Simulation summary

HfSe1.5S1.5 in P21/m, random solid solution | r²SCAN+rVV10 | avg. NN spacing (Hf–Se) 2.75 angstrom | avg. NN spacing (Hf–S) 2.68 angstrom | mean separation between nearest-neighbor selenium atoms 2.35 angstrom | avg. NN spacing (Se–S) 2.23 angstrom | mean separation between nearest-neighbor sulfur atoms 2.08 angstrom
YCr0.25P0.75O4 in I41/amd, random solid solution | r²SCAN+U | avg. NN spacing (Cr–O) 1.69 angstrom | avg. NN spacing (P–O) 1.54 angstrom